First-principles data

PET-OMat-S (machine-learned potential) gives Ni3Pt4Pd in P4mm a formation energy of -0.05 eV per atom.